Simulation summary

r2SCAN+U+rVV10 shifted to the HSE06 gap predicts that NiH2P2O6·6H2O (P21/c) has a direct optical absorption onset E_onset at 1 μm⁻¹ of 7.37 eV, a calculated energy difference ΔE (absorption onset minus band gap) of 0.93 eV, a direct optical absorption onset E_onset at 10 μm⁻¹ of 7.64 eV, a direct absorption coefficient at 589 nm of 0.00 per μm and an ideal PCE at 0.5 μm absorber thickness (direct transitions only) of 0.0 %.
r2SCAN shifted to the HSE06 gap gives monoclinic CsK2AlF6 (cesium potassium aluminum fluoride) (P21/c) a direct optical absorption onset E_onset at 1 μm⁻¹ of 8.79 eV, a calculated energy difference ΔE (absorption onset minus band gap) of 0.45 eV, a direct optical absorption onset E_onset at 10 μm⁻¹ of 9.68 eV, a direct absorption coefficient at 589 nm of 0.00 per μm and an ideal PCE at 0.5 μm absorber thickness (direct transitions only) of 0.0 %.
r2SCAN shifted to the HSE06 gap predicts that trigonal CsKPuF6 (cesium potassium plutonium fluoride) (P-31c) has a direct optical absorption onset E_onset at 1 μm⁻¹ of 6.96 eV, a calculated energy difference ΔE (absorption onset minus band gap) of 2.96 eV, a direct optical absorption onset E_onset at 10 μm⁻¹ of 7.69 eV, a direct absorption coefficient at 589 nm of 0.00 per μm and an ideal PCE at 0.5 μm absorber thickness (direct transitions only) of 0.0 %.
r2SCAN+rVV10 shifted to the HSE06 gap predicts that struvite-type TlMgPO4·6H2O has a direct optical absorption onset E_onset at 1 μm⁻¹ of 6.27 eV, a calculated energy difference ΔE (absorption onset minus band gap) of 0.15 eV, a direct optical absorption onset E_onset at 10 μm⁻¹ of 6.41 eV, a direct absorption coefficient at 589 nm of 0.00 per μm and an ideal PCE at 0.5 μm absorber thickness (direct transitions only) of 0.0 %.